Simulation summary

Q: What does r2SCAN on HSE06 geometries give for Mg incorporated on the Ge sublattice in α-quartz GeO2 (charge -1, spin 1/2, about C2 symmetry, nucleus: Ge with 4 O at 1.74 to 1.75 Å, 3.74 Å from the atom with the most spin, mean of 2 alike) (remark: the isotropic part lacks core polarization)?
A: The isotropic hyperfine coupling A_iso of the ⁷³Ge nucleus is 0.70 MHz and the ⁷³Ge axial hyperfine parameter b (defined by A∥ = a + 2b) is -0.04 MHz.